DFT results

formula & symmetry & case & theory & remark & result \\
\hline
a-SiCN:H with 39 at.% H (modeled as Si36N22C28H54) & - & reaction Si-C + H2O → Si-OH + H-C of one molecule with one Si-C bond, r(Si–C) = 1.91 Å, one bond selected for low E_TS, attacked Si CN = 1 (N) + 3 (C), leaving C CN = 4 (Si), θ(Si–C–Si) = 99°/102°/108° to this bond & PBE0-D3(BJ) on r²SCAN+rVV10 geometries & barely checked against measurements; the glass is a bond-switching model; other bonds change too; probably about 0.2 eV too low, to judge by coupled cluster on molecules; the highest of 3 saddles & energy of the transition state with respect to the separated reactants (free molecule and glass) 0.86 eV; energy barrier relative to the most stable pre-reaction complex at the bond 1.05 eV \\
CoSi2 & - & open [11-2] step on the (111) surface, fluorite-type, no reconstruction, one-trilayer-high step from the (132) vicinal surface, 7.5 Å wide terraces with full Si-Co-Si termination, edge termination ranked third in stability by PBEsol at the midpoint of the chemical potential range, minimum coordination number 4 (on Co), Si-deficient by 1 atom per period with respect to the crystal and its terraces, at the Co site with coordination number 4 within 2.76 Å & GGA-PBEsol & - & outward displacement from the bulk position normal to the vicinal surface -0.15 angstrom; average change from bulk in the lengths of bonds to neighboring atoms -2.9 %; centroid of the occupied d-projected DOS with respect to E_F -1.57 eV \\
cobalt on the Ru sublattice at the Σ3 (111)[1-10] symmetric tilt grain boundary in RuAl with the CsCl structure & - & solute coverage 3.24 atoms/nm² & r²SCAN + Landauer transport & this method missed its lab check on pure metals' clean boundaries; the functionals differ widely on the added resistance; what a magnetic solute adds depends strongly on the functional; the functionals differ on the solute's moment; may not be converged & specific resistance of the spin-up channel 2.62 fΩ m²; spin-down areal resistance 3.85 fΩ m² \\
the second intermediate in the aqueous cleavage of the Si-N bond of Si(NH2)2(OH)-NHSiH3 (a cluster model of silicon nitride) by water (helped by acetic acid) & - & 3 further explicit waters, etchant at 1 mol/L, associative path; at this point: adduct & ωB97M-V/SMD//B3LYP-D4 & - & Si-N WBO (bond to leaving group) 0.74; IAO partial charge of the central Si 1.77 e; IAO charge on the leaving N -1.18 e \\
Ga2O3 in the amorphous phase & - & O atom (bonded to 3 Ga; 2.57 Å from the defect) at an O vacancy holding one H (charge +1; as H on metal; the missing O was bonded to 3 Ga; nearest metals Ga at 1.8 Å, Ga at 1.9 Å, Ga at 2.4 Å, Ga at 3.3 Å and Ga at 3.6 Å) & HSE06 on r²SCAN geometries & such values missed their lab check; a learned potential made the glass & C_Q(¹⁷O) 4.61 MHz \\
SiC & P63mc & O on Si's site at the stacking fault (4,1) on (0001), 4H polytype, Zhdanov numbers counted towards the Si face, charge 0 & r²SCAN (VASP) & - & Q_Bader(O), site nearest the fault plane -0.7 e; minimum O–C separation for the site nearest the fault plane 1.608 angstrom; off-site shift Δr(O) at the site closest to the fault 0.38 angstrom; Bader charge on O in the bulk-like region far from the fault -0.7 e; shortest O–C bond length far from the fault 1.610 angstrom; distance of the O atom from its ideal site in the bulk-like region far from the fault 0.38 angstrom \\
CH2CNHC* → CH2CNC* + H* on Rh(111) & - & - & RPBE//rev-vdW-DF2 & not checked against measurements & reaction energy at infinite separation of the adsorbed species -0.02 eV \\
amorphous InGaZnO_x (In/Ga/Zn molar ratio 3/1/2) & - & In atom (bonded to 5 O at 2.07 to 2.23 Å) (the higher in coupling of 2 such), pristine, quenched model 2 & HSE06 on r²SCAN geometries & such values missed their lab check, which had only other elements; a learned potential made the glass & ¹¹⁵In C_Q 344 MHz \\